Calculations on rhombohedral gold rhodium telluride (AuRhTe$_2$) (space group R-3m) with r²SCAN+rVV10 yield an electric field gradient V$_{zz}$ at Rh of 6.90 ×10²¹ V/m², a Rh-site field-gradient asymmetry parameter of 0.00, an electric field gradient V$_{zz}$ at Te of 10.1 ×10²¹ V/m² and a Te-site field-gradient asymmetry parameter of 0.00.
Calculations on LiInRh4O8 (space group F-43m) with r2SCAN yield an electric field gradient V$_{zz}$ at Li of 0.00 ×10²¹ V/m², an electric field gradient V$_{zz}$ at In of 0.00 ×10²¹ V/m², an electric field gradient V$_{zz}$ at Rh of -2.14 ×10²¹ V/m² and a Rh-site field-gradient asymmetry parameter of 0.00.
Calculations on Mn2Pt9Sn (space group P4/mmm) with r2SCAN yield an electric field gradient V$_{zz}$ at Mn of -0.26 ×10²¹ V/m², a Mn-site field-gradient asymmetry parameter of 0.00, a Mn quadrupolar coupling constant C$_Q$ (absolute value) of 2.05 MHz, a highest zero-field quadrupole resonance frequency of the Mn nuclei of 0.615 MHz, an electric field gradient V$_{zz}$ at Sn of 1.80 ×10²¹ V/m² and a Sn-site field-gradient asymmetry parameter of 0.00.
With r2SCAN, we obtain for tetragonal yttrium gallium silicide (YGaSi) (space group I4$_1$md) an electric field gradient V$_{zz}$ at Y of -0.47 ×10²¹ V/m², an Y-site field-gradient asymmetry parameter of 0.80, an electric field gradient V$_{zz}$ at Ga of -1.06 ×10²¹ V/m², a Ga-site field-gradient asymmetry parameter of 0.87, a Ga quadrupolar coupling constant C$_Q$ (absolute value) of 4.39 MHz and a highest zero-field quadrupole resonance frequency of the Ga nuclei of 2.45 MHz.
With r2SCAN, we obtain for tetragonal CeYCu$_2$O$_2$Te$_2$ (space group P4mm) an electric field gradient V$_{zz}$ at Y of 10.3 ×10²¹ V/m², an Y-site field-gradient asymmetry parameter of 0.06, an electric field gradient V$_{zz}$ at Cu of 0.64 ×10²¹ V/m², a Cu-site field-gradient asymmetry parameter of 0.85, a Cu quadrupolar coupling constant C$_Q$ (absolute value) of 3.39 MHz and a highest zero-field quadrupole resonance frequency of the Cu nuclei of 1.89 MHz.
Calculations on RbPbScCl6 (space group P-31c) with r²SCAN+rVV10 yield an electric field gradient V$_{zz}$ at Rb of 0.103 ×10²¹ V/m², a Rb-site field-gradient asymmetry parameter of 0.00, a Rb quadrupolar coupling constant C$_Q$ (absolute value) of 0.333 MHz, a highest zero-field quadrupole resonance frequency of the Rb nuclei of 0.167 MHz, an electric field gradient V$_{zz}$ at Pb of 6.89 ×10²¹ V/m² and a Pb-site field-gradient asymmetry parameter of 0.00.
With r2SCAN, we obtain for trigonal barium lanthanum hafnium oxide (Ba$_3$LaHf$_2$O$_9$) (space group P-3m1) an electric field gradient V$_{zz}$ at La of -3.96 ×10²¹ V/m², a La-site field-gradient asymmetry parameter of 0.00, a La quadrupolar coupling constant C$_Q$ (absolute value) of 19.7 MHz, a highest zero-field quadrupole resonance frequency of the La nuclei of 4.23 MHz, an electric field gradient V$_{zz}$ at Hf of 1.83 ×10²¹ V/m² and a Hf-site field-gradient asymmetry parameter of 0.00.
With r2SCAN, we obtain for rhombohedral AlNb$_3$(AsO$_4$)$_6$ (space group R3) an electric field gradient V$_{zz}$ at Al of 0.033 ×10²¹ V/m², an Al-site field-gradient asymmetry parameter of 0.00, an Al quadrupolar coupling constant C$_Q$ (absolute value) of 0.118 MHz and a highest zero-field quadrupole resonance frequency of the Al nuclei of 0.035 MHz.
Calculations on monoclinic Ca$_4$YO(BO$_3$)$_3$ (space group Cm) with r2SCAN yield an electric field gradient V$_{zz}$ at Y of -9.19 ×10²¹ V/m² and an Y-site field-gradient asymmetry parameter of 0.48.
Calculations on tetragonal lanthanum silver selenide (LaAgSe$_2$) (space group P-42$_1$m) with r²SCAN+rVV10 yield an electric field gradient V$_{zz}$ at Se of 13.4 ×10²¹ V/m² and a Se-site field-gradient asymmetry parameter of 0.52.
Calculations on rhombohedral La-Rh-Pd-Al compound LaRhPd$_2$Al$_4$ (space group R-3m) with r2SCAN yield an electric field gradient V$_{zz}$ at La of 4.94 ×10²¹ V/m², a La-site field-gradient asymmetry parameter of 0.00, a La quadrupolar coupling constant C$_Q$ (absolute value) of 24.6 MHz, a highest zero-field quadrupole resonance frequency of the La nuclei of 5.27 MHz, an electric field gradient V$_{zz}$ at Rh of 0.97 ×10²¹ V/m² and a Rh-site field-gradient asymmetry parameter of 0.00.
Calculations on tetragonal Ca-Cu-Au-Ga compound Ca$_2$CuAu$_4$Ga$_3$ (space group P-4m2) with r2SCAN yield an electric field gradient V$_{zz}$ at Ca of 0.46 ×10²¹ V/m², a Ca-site field-gradient asymmetry parameter of 0.41, a Ca quadrupolar coupling constant C$_Q$ (absolute value) of 0.453 MHz, a highest zero-field quadrupole resonance frequency of the Ca nuclei of 0.095 MHz, an electric field gradient V$_{zz}$ at Cu of 1.31 ×10²¹ V/m² and a Cu-site field-gradient asymmetry parameter of 0.00.
Calculations on TlBaIO6 (space group P-31c) with r2SCAN yield an electric field gradient V$_{zz}$ at I of 1.44 ×10²¹ V/m², an I-site field-gradient asymmetry parameter of 0.00, an I quadrupolar coupling constant C$_Q$ (absolute value) of 23.9 MHz, a highest zero-field quadrupole resonance frequency of the I nuclei of 7.17 MHz, an electric field gradient V$_{zz}$ at O of 13.7 ×10²¹ V/m² and an O-site field-gradient asymmetry parameter of 0.52.
Calculations on rhombohedral Ba$_2$LaSbO$_6$ (space group R-3) with r2SCAN yield an electric field gradient V$_{zz}$ at O of 6.15 ×10²¹ V/m², an O-site field-gradient asymmetry parameter of 0.16, an O quadrupolar coupling constant C$_Q$ (absolute value) of 3.81 MHz and a highest zero-field quadrupole resonance frequency of the O nuclei of 1.14 MHz.
Calculations on ScNbAs2 (space group R3m) with r2SCAN yield an electric field gradient V$_{zz}$ at Sc of -0.54 ×10²¹ V/m², a Sc-site field-gradient asymmetry parameter of 0.00, a Sc quadrupolar coupling constant C$_Q$ (absolute value) of 2.90 MHz, a highest zero-field quadrupole resonance frequency of the Sc nuclei of 0.621 MHz, an electric field gradient V$_{zz}$ at Nb of -4.42 ×10²¹ V/m² and a Nb-site field-gradient asymmetry parameter of 0.00.
With r2SCAN, we obtain for cubic Sr-Rh-Ga compound Sr$_3$Rh$_4$Ga$_4$ (space group I-43m) an electric field gradient V$_{zz}$ at Sr of -11.7 ×10²¹ V/m², a Sr-site field-gradient asymmetry parameter of 0.00, a Sr quadrupolar coupling constant C$_Q$ (absolute value) of 86.4 MHz, a highest zero-field quadrupole resonance frequency of the Sr nuclei of 14.4 MHz, an electric field gradient V$_{zz}$ at Rh of -5.02 ×10²¹ V/m² and a Rh-site field-gradient asymmetry parameter of 0.00.
With r2SCAN, we obtain for orthorhombic lanthanum rhodium platinum silicide (La$_2$RhPtSi$_4$) (space group Amm2) an electric field gradient V$_{zz}$ at Rh of -4.63 ×10²¹ V/m² and a Rh-site field-gradient asymmetry parameter of 0.03.
Calculations on tetragonal yttrium magnesium nickel germanide (Y$_2$MgNi$_3$Ge$_4$) (space group P-4m2) with r2SCAN yield an electric field gradient V$_{zz}$ at Y of 3.58 ×10²¹ V/m², an Y-site field-gradient asymmetry parameter of 0.09, an electric field gradient V$_{zz}$ at Mg of -0.31 ×10²¹ V/m², a Mg-site field-gradient asymmetry parameter of 0.00, a Mg quadrupolar coupling constant C$_Q$ (absolute value) of 1.51 MHz and a highest zero-field quadrupole resonance frequency of the Mg nuclei of 0.453 MHz.
With r2SCAN, we obtain for tetragonal Sr-Ir-Al compound SrIrAl$_6$ (space group P4/mmm) an electric field gradient V$_{zz}$ at Sr of 4.94 ×10²¹ V/m², a Sr-site field-gradient asymmetry parameter of 0.00, a Sr quadrupolar coupling constant C$_Q$ (absolute value) of 36.4 MHz and a highest zero-field quadrupole resonance frequency of the Sr nuclei of 6.07 MHz.
Calculations on monoclinic Rb$_2$AgSbCl$_6$ (space group P2$_1$/c) with r²SCAN+rVV10 yield an electric field gradient V$_{zz}$ at Rb of 1.62 ×10²¹ V/m², a Rb-site field-gradient asymmetry parameter of 0.48, a Rb quadrupolar coupling constant C$_Q$ (absolute value) of 5.22 MHz, a highest zero-field quadrupole resonance frequency of the Rb nuclei of 2.71 MHz, an electric field gradient V$_{zz}$ at Ag of -0.62 ×10²¹ V/m² and an Ag-site field-gradient asymmetry parameter of 0.11.
With r²SCAN+U, we obtain for monoclinic strontium manganese oxide (SrMn$_6$O$_{12}$) (space group C2/m) an electric field gradient V$_{zz}$ at Sr of 9.52 ×10²¹ V/m², a Sr-site field-gradient asymmetry parameter of 0.40, a Sr quadrupolar coupling constant C$_Q$ (absolute value) of 70.2 MHz and a highest zero-field quadrupole resonance frequency of the Sr nuclei of 11.5 MHz.
With r2SCAN, we obtain for Ni3Cu2Zn2 (space group C2/m) an electric field gradient V$_{zz}$ at Cu of -1.64 ×10²¹ V/m², a Cu-site field-gradient asymmetry parameter of 0.99, a Cu quadrupolar coupling constant C$_Q$ (absolute value) of 8.74 MHz, a highest zero-field quadrupole resonance frequency of the Cu nuclei of 5.03 MHz, an electric field gradient V$_{zz}$ at Zn of -1.52 ×10²¹ V/m² and a Zn-site field-gradient asymmetry parameter of 0.82.
Calculations on FrMgSb (space group P4/nmm) with r²SCAN+rVV10 yield an electric field gradient V$_{zz}$ at Sb of -0.131 ×10²¹ V/m², a Sb-site field-gradient asymmetry parameter of 0.00, a Sb quadrupolar coupling constant C$_Q$ (absolute value) of 1.72 MHz and a highest zero-field quadrupole resonance frequency of the Sb nuclei of 0.517 MHz.
Calculations on Cu2MnGeS4 (space group Pmn21) with r2SCAN yield an electric field gradient V$_{zz}$ at Cu of -1.57 ×10²¹ V/m², a Cu-site field-gradient asymmetry parameter of 0.73, a Cu quadrupolar coupling constant C$_Q$ (absolute value) of 8.36 MHz, a highest zero-field quadrupole resonance frequency of the Cu nuclei of 4.53 MHz, an electric field gradient V$_{zz}$ at Mn of 1.48 ×10²¹ V/m² and a Mn-site field-gradient asymmetry parameter of 0.11.
With r2SCAN, we obtain for orthorhombic scandium magnesium nitride (Sc$_2$MgN) (space group Cmcm) an electric field gradient V$_{zz}$ at Mg of 1.48 ×10²¹ V/m², a Mg-site field-gradient asymmetry parameter of 0.44, a Mg quadrupolar coupling constant C$_Q$ (absolute value) of 7.11 MHz, a highest zero-field quadrupole resonance frequency of the Mg nuclei of 2.06 MHz, an electric field gradient V$_{zz}$ at N of 0.87 ×10²¹ V/m² and a N-site field-gradient asymmetry parameter of 0.72.
With r2SCAN, we obtain for monoclinic Hf-Zn-Al compound Hf$_3$ZnAl$_3$ (space group C2/m) an electric field gradient V$_{zz}$ at Zn of -4.75 ×10²¹ V/m², a Zn-site field-gradient asymmetry parameter of 0.34, a Zn quadrupolar coupling constant C$_Q$ (absolute value) of 14.0 MHz and a highest zero-field quadrupole resonance frequency of the Zn nuclei of 4.11 MHz.
Calculations on monoclinic Ag$_3$TcBr$_2$F$_6$ (space group C2/m) with r2SCAN yield an electric field gradient V$_{zz}$ at Tc of -2.09 ×10²¹ V/m², a Tc-site field-gradient asymmetry parameter of 0.23, a Tc quadrupolar coupling constant C$_Q$ (absolute value) of 6.53 MHz, a highest zero-field quadrupole resonance frequency of the Tc nuclei of 1.08 MHz, an electric field gradient V$_{zz}$ at Br of 19.9 ×10²¹ V/m² and a Br-site field-gradient asymmetry parameter of 0.82.
Calculations on rhombohedral Sr-Ca-Al compound Sr$_4$CaAl$_9$ (space group R-3m) with r2SCAN yield an electric field gradient V$_{zz}$ at Ca of 0.25 ×10²¹ V/m², a Ca-site field-gradient asymmetry parameter of 0.00, a Ca quadrupolar coupling constant C$_Q$ (absolute value) of 0.249 MHz and a highest zero-field quadrupole resonance frequency of the Ca nuclei of 0.053 MHz.
With r2SCAN, we obtain for orthorhombic Ta-Nb-Bi compound TaNb$_{12}$Bi$_3$ (space group Pmmm) an electric field gradient V$_{zz}$ at Ta of -4.43 ×10²¹ V/m², a Ta-site field-gradient asymmetry parameter of 0.57, a Ta quadrupolar coupling constant C$_Q$ (absolute value) of 339 MHz and a highest zero-field quadrupole resonance frequency of the Ta nuclei of 70.3 MHz.
Calculations on La2Ni4Ga5 (space group Fmmm) with r2SCAN yield an electric field gradient V$_{zz}$ at La of 10.0 ×10²¹ V/m², a La-site field-gradient asymmetry parameter of 0.23, a La quadrupolar coupling constant C$_Q$ (absolute value) of 49.8 MHz, a highest zero-field quadrupole resonance frequency of the La nuclei of 10.6 MHz, an electric field gradient V$_{zz}$ at Ni of -2.08 ×10²¹ V/m² and a Ni-site field-gradient asymmetry parameter of 0.26.
Calculations on monoclinic Zr$_6$As$_2$S (space group C2/m) with r2SCAN yield an electric field gradient V$_{zz}$ at As of -4.41 ×10²¹ V/m², an As-site field-gradient asymmetry parameter of 0.89, an As quadrupolar coupling constant C$_Q$ (absolute value) of 33.1 MHz, a highest zero-field quadrupole resonance frequency of the As nuclei of 18.6 MHz, an electric field gradient V$_{zz}$ at S of 1.61 ×10²¹ V/m² and a S-site field-gradient asymmetry parameter of 0.47.
Calculations on orthorhombic Y-In compound Y$_2$In$_3$ (space group Cmce) with r2SCAN yield an electric field gradient V$_{zz}$ at Y of 1.98 ×10²¹ V/m² and an Y-site field-gradient asymmetry parameter of 0.28.